Simulation summary

DFT-PBE gives RuPdNiSi6 in P3m1 a volume per atom of 14.9 Å³/atom. PET-OMat-S (machine-learned potential) predicts that MnFeNi6 in P4/mmm has a lowest optical-branch frequency at the BZ center (negative for an imaginary mode) of 148.2 cm^-1. DFT-PBE gives Ti12BCSi4 in P-62m (+1.6% biaxial strain in the (0001) plane, other dimensions held) a mean density of states in a window of roughly ±0.4 eV centred on E_F of 0.645 states/eV per atom, an E(ε) − E(0) of 8.342 meV atom⁻¹ and an average of the two in-plane principal stresses (tension taken as positive) of 5.615 GPa. DFT-PBEsol predicts that Al2PSb in P3m1 has a formation energy per atom of -0.27 eV/atom. GW (G₀W₀@LDA) gives WO3 in Pm-3m a calculated lowest direct bandgap of 2.373 eV. Measurements on WO3 (P21/c) find a smallest direct gap of 3.5 eV (direct optical gap, photoelectrochemical). DFT-PBE gives pre-perovskite lead titanate a calculated lowest direct bandgap of 2.422 eV. DFT-PBEsol gives Mg7S6Se in Imm2 a formation energy per atom of -1.38 eV/atom. DFT-PBE gives KYTi2O6 in P4/mmm a theoretical density of 4.492 g/cm^3, an average nearest-neighbour interatomic distance of 2.096 Å, a unit cell dimension a of 3.901 Å, a c of 7.768 Å and a ⟨d_NN⟩ (Ti site, 6-fold coordination) of 1.958 Å. SCAN predicts that ordered MgS0.25Se0.25Te0.5 in P-42m (-1% biaxial strain in the (001) plane) has an E(ε) − E(0) of 0.634 meV atom⁻¹ and an average of the two in-plane principal stresses (tension taken as positive) of -0.492 GPa. r2SCAN+D3(BJ)-ATM predicts that wurtzite ZnS in P63mc has a calculated lowest direct bandgap of 2.830 eV. In the lab, it shows a band gap of 3.91 eV (2H, 2 K, gap at Gamma). RPBE predicts that TiMoC in P3m1 (remark: doubtful: it includes the strain energy of another functional's geometry) has a formation energy per atom of -0.47 eV/atom. DFT-HSE06 gives Y2TaNbO8 in C2 (+1.5% uniaxial strain along [001], other dimensions held) a calculated bandgap energy of 5.21 eV. GFN1-xTB (tight binding) gives PbSn3Ge4 in Amm2 an incompressibility of 63 GPa. DFT-r2SCAN predicts that lutetium tantalate in P-4m2 (remark: doubtful: it includes the strain energy of another functional's geometry) has a formation energy per atom of -3.35 eV/atom. PET-OMAD-S (machine-learned potential) gives Ba2SrSi6 in P-3m1 (+1.5% biaxial strain in the (10-10) plane) a volume per atom of 24.3 Å³/atom. r2SCAN+D3(BJ)-ATM gives In5BN6 in P31m a hole effective mass (harmonic mean over directions) of 0.187 m0. PBE+D3(BJ) predicts that gamma-magnesium orthosilicate has a calculated bandgap energy of 4.77 eV. Experimentally, Mg2SiO4 (forsterite, Pnma) has a band gap of 8.7 eV (300 K, normal-incidence specular reflectance). MACE-MPA-0 (machine-learned potential) predicts that In6P5N in P31m has a shear modulus (VRH average) of 27.91 GPa, a polycrystalline Young's modulus (Hill) of 74.09 GPa, an elastic stiffness c11 of 112.5 GPa, an elastic stiffness c12 of 59.23 GPa, an elastic stiffness c13 of 44.40 GPa and an elastic stiffness c33 of 121.9 GPa. DFT-PBEsol gives vacancy-ordered double perovskite Rb2HfCl6 in Fm-3m a theoretical density of 3.654 g/cm^3, an average nearest-neighbour interatomic distance of 2.691 Å, a unit cell dimension a of 10.07 Å and a ⟨d_NN⟩ (Hf site, 6-fold coordination) of 2.443 Å. DFT (LDA) gives Y2In5N7 in R-3m a formation energy per atom of -0.65 eV/atom. SevenNet-0 (machine-learned potential) gives Re2CoB2 in P4/mbm a volume per atom of 10.2 Å³/atom. DFT-r2SCAN predicts that TiReTe4 in P-6m2 has a magnetic moment of 0.13 Bohr magnetons per atom. DFT-PBEsol gives ordered Cd0.5Zn0.5S in Cm a hole effective mass (harmonic mean over directions) of 0.320 m0. DFT (LDA) predicts that ordered SrZr0.5Ti0.5O3 in I4/m (remark: doubtful: it includes the strain energy of another functional's geometry) has a relative energy vs. the Amm2 polymorph of -38.77 meV atom⁻¹.